DFT results

formula, space group, system, method, remark, result
h-boron nitride, No. 194, "carbon–carbon complex (CN–CN), at the measured lattice, charge +1, spin 1/2, about C2v symmetry, nucleus: B with 2 N at 1.42 to 1.44 Å and 1 C at 1.54 Å, 1.54 Å from the atom with the most spin, mean of 2 alike", DD-PBE0 on HSE06 geometries, -, a_iso(¹¹B) -11.9 MHz; b(¹¹B) (A∥ = a + 2b) 0.65 MHz; C_Q(¹¹B) 4.13 MHz; Voronoi atomic spin population ρ 0.006 electrons
amorphous indium gallium zinc oxide with an atomic ratio of In:Ga:Zn = 1:4:1, -, "O atom (bonded to 1 In, 2 Ga and 1 Zn; 3.62 Å from the defect) at an O vacancy holding one H (charge +1; as H on metal; the missing O was bonded to 2 Ga and 1 Zn; nearest metals Ga at 1.7 Å, Ga at 2.2 Å, Zn at 2.7 Å, Ga at 2.9 Å and Ga at 3.5 Å)", DFT-r2SCAN, "not checked against measurements; a learned potential made the glass; without the cell's charged background, about 0.2 eV higher per unit of positive charge; with the core hole its sign may differ", initial-state chemical shift of the O 1s binding energy from its mean in the defect-free film 0.49 eV; initial-state oxygen 1s core-electron binding energy minus that of the same atom without the defect 0.40 eV